r²SCAN+rVV10 run on Cr(CO)6 adsorbate on the clean (0001) surface of ruthenium, coverage 0.99 per nm², reacted: split into CrC4O4 (on Ru) and 2 × CO (on Ru), 2 Cr-C bonds opened (remark: this method missed its lab check; other products may be lower) finished: energy of reactive adsorption from the gas phase, negative for exothermic adsorption = -4.29 eV
CCSD(T)//ωB97X-D3(BJ) run on the gas-phase ion-pair formation e⁻ + SnF2Cl → SnFCl⁺ + F⁻ + e⁻ (remark: not checked against measurements) finished: 0 K thermochemical threshold energy = 9.89 eV
r²SCAN+rVV10 run on fluorinated silicate glass (SiOF) containing 7 at.% F (Si36F8O68 cell), one NH3 molecule, transition-state structure in one cell's limiting constriction, whose centre lies 2.37 Å from the nearest atom of the undistorted network, shortest contact 1.89 Å from guest H to host F (remark: the glass is a bond-switching model) finished: 7th largest harmonic wavenumber of the guest species with the host immobilized = 460 cm^-1, 8th largest harmonic wavenumber of the guest species with the host immobilized = 380 cm^-1, 9th largest harmonic wavenumber of the guest species with the host immobilized = 260 cm^-1, 10th largest harmonic wavenumber of the guest species with the host immobilized = 210 cm^-1, 11th largest harmonic wavenumber of the guest species with the host immobilized = 170 cm^-1
r2SCAN run on a-In-Ga-O (cation ratio In:Ga = 2:1), O atom (neighbours In at 2.08 Å (which has 5 O), In at 2.10 Å (6 O), In at 2.24 Å (6 O); 2.49 Å from the defect) at an O vacancy (charge 0; the missing O was bonded to 4 In; nearest metals In at 1.9 Å, In at 2.1 Å, In at 2.2 Å, In at 2.6 Å and In at 3.6 Å) (remark: not checked against measurements; a learned potential made the glass; it may ionize in a larger cell; with the core hole its sign may differ) finished: initial-state chemical shift of the O 1s binding energy from its mean in the defect-free film = 0.09 eV, initial-state oxygen 1s core-electron binding energy minus that of the same atom without the defect = 0.34 eV
PW6B95-D3(BJ)//ωB97X-D3(BJ) run on reactant complex of the gas-phase ligand exchange Nb((CH3)3CN)(N(CH3)2)3 + AlH3 → NbH((CH3)3CN)(N(CH3)2)2 + AlH2(N(CH3)2), singlet state (remark: not checked against measurements) finished: 298 K enthalpy referenced to the isolated reactants = -161.1 kJ/mol
G0W0@r²SCAN + r²SCAN relaxation energies run on gallium phosphide, Ta_Ga defect (remark: spin-orbit coupling matters here, and is left out; less sure for a partly filled d or f shell; not converged with the cell's size; not checked against measurements) finished: transition level ε(2+/+) measured from the VBM = 0.48 eV
ωB97X-D3(BJ) run on gaseous Rh(OOH)(CO)2 finished: μ = 2.19 D
HSE06 on r²SCAN geometries run on amorphous In-Ga-Zn oxide (In:Ga:Zn = 2:1:3), In atom (bonded to 5 O at 2.07 to 2.20 Å) (the lower in coupling of 2 such), defect-free, quenched sample 2 (remark: such values missed their lab check, which had only other elements; a learned potential made the glass) finished: ¹¹⁵In NQCC (C_Q) = -88 MHz
rev-vdW-DF2 on r²SCAN+rVV10 geometries run on amorphous SiO2 with one OH group per six Si atoms (Si36O75H6 model), one Ne atom (remark: not checked against measurements; the glass is a bond-switching model) finished: solution energy at the most stable site (relative to the free gas, negative if bound, median of 5 cells) = -0.11 eV
HSE06 at r²SCAN's lattice run on silicon, B_Si–O_i, charge -1, C1 but nearly Cs symmetry, local vibrational mode: the 2nd highest of 5 finished: ω_harm (64-site cell, 1 k-point) = 688 cm^-1
PBEsol run on monoclinic P21/c HfO2 with 3.12% cation-site Mg doping and 1.56% of O sites vacant for charge compensation, coherent with the (001) plane of the polar phase at -3% biaxial strain, in its own most stable orientation, one SQS supercell (Hf31MgO63) (remark: not checked against measurements) finished: shortest pseudocubic lattice parameter = 4.865 angstrom, intermediate edge length of the pseudocubic cell = 5.064 angstrom, longest pseudocubic lattice parameter = 5.391 angstrom
HSE06 + Boltzmann transport with a constant relaxation time run on NbReSi [P-62m], cell and coordinates from the r²SCAN meta-GGA (remark: the same calculation in r2SCAN missed its lab check on Hall coefficients for a constant mean free path; so anisotropic that a polycrystal's value can lie far from the mean) finished: low-field ordinary Hall constant at 295 K for a field applied along the a direction (positive if hole-like) = -4.79 ×10⁻¹⁰ m³/C, weak-field ordinary Hall constant at 295 K for a c-axis field (positive if hole-like) = -9.82 ×10⁻¹⁰ m³/C, directionally averaged low-field Hall coefficient R_0 at T = 295 K = -6.47 ×10⁻¹⁰ m³/C